Calculated properties

Within PBE, rock-salt SiC (Fm-3m) (remark: doubtful: it includes the strain energy of another functional's geometry) is found to have a relative total energy (R3m phase taken as zero) of 742.6 meV atom⁻¹.